| formula | symmetry | system | method | remark | electron effective mass m* [mₑ] |
|---|---|---|---|---|---|
| kesterite Cu₂S₄SiZn | - | - | HSE12s | - | 0.25 |
| pyrochlore-type In₂O₇Si₂ | - | biaxially strained by +2% in the (001) plane | GAM | - | 0.26 |
| Pb₃S₂Se₄Zn₃ | Cm | - | r2SCAN | - | 0.47 |
| C₈H₈N₂O₂ | C2/c | pressure: 4.5 GPa | r²SCAN+D4 | - | 1.39 |
| ClGeH₃ | Cmc2₁ | pressure: 4 GPa | MS0 | - | 0.51 |
| FNa₃Te | Pm-3m | biaxially strained by +1% in the (001) plane | LMBJ | - | 0.37 |
| Ba₃O₉Ti₂Zr | Amm2 | - | r²SCAN+rVV10 | - | 0.69 |
| Sc2InGa2N5 | I4mm | - | r²SCAN+rVV10 | - | 0.31 |
| K2Sb2TeSe3 | P1 | on the lattice of Rb2Sb2TeSe3 | LDA | - | 0.48 |
| Ag₂S₄SiZn | Pc | - | LDA | - | 0.19 |
| CsRbLi2Br4 | Imm2 | +1.2% shear strain between [100] and [010] | vdW-DF-C09 | - | 0.36 |
| C₅H₅BrClN | Pca2₁ | pressure: 1 GPa | HSE06+D3(BJ) | - | 2.77 |
| MoSe₆W₂ | P-6m2 | pressure: 0.5 GPa | rev-vdW-DF2 | - | 0.55 |
| PbTe₆Zn₅ | P3m1 | - | r²SCAN+D3(BJ) | - | 0.68 |
| Hg₃MgS₄ | C2/m | - | r2SCAN | - | 0.34 |
| BaNaSbZn | F-43m | cell parameters taken from NaBaHgSb | PBEsol | - | 0.20 |
| As₂S₃ | Pnma | cell parameters taken from Sb₂S₃ | rev-vdW-DF2 | - | 0.36 |
| Mg3SSe2 | P3m1 | - | PBEsol | - | 0.21 |
| C₃₀H₃₆Br₂N₂O₄ | P-1 | pressure: 1.5 GPa | optB88-vdW | - | 3.24 |
| NaCu2VS4 | P-42m | - | vdW-DF3-opt1 | - | 2.96 |
| C₉H₅N | P-1 | biaxially strained by -1.5% in the (001) plane | r²SCAN+D3(BJ) | - | 1.26 |
| Ba2SrTi3O9 | Cm | +3% shear strain between [001] and [100] | r2SCAN | - | 0.94 |
| Ca₂MnO₃ | Immm | - | r2SCAN | doubtful | 1.03 |
| CH₃Br | Cmc2₁ | - | GLLB-SC | - | 0.94 |
| K₂LiP₂Rb₃ | R-3m | - | TASK | - | 0.32 |
| C₁₀H₁₂As₂O₄ | P-1 | - | r²SCAN+D4 | - | 1.69 |
| HfV2WO10 | P4 | - | mTASK | doubtful | 1.06 |
| I₂Sr₂Te | R-3m | - | LDA | - | 0.52 |
| SeTe₂Zn₃ | C222 | biaxially strained by -0.75% in the (001) plane | PBEsol | - | 0.06 |
| CTe₂ | Pbcn | biaxially strained by -0.8% in the (001) plane | LDA | doubtful | 0.64 |
| C10H11NTe | P-1 | - | optPBE-vdW | - | 2.46 |
| C₄H₅NO₃ | P2₁2₁2₁ | pressure: 1 GPa | r²SCAN+rVV10 | doubtful | 6.61 |